DFT results

zinc-blende GaP [F-43m], B on P's site, charge -2 by DFT-PBEsol -> B–Ga distance to the 4 nearest Ga neighbors 2.07 Å, B–Ga stretching force constant for the 4 nearest Ga neighbors 8.3 eV/Å²